tetragonal RuMo$_{5}$Al$_{2}$ (P$\bar{4}$m2) by SOGGA11 -> density of states within about 0.2 eV of the Fermi level 0.595 states/eV per atom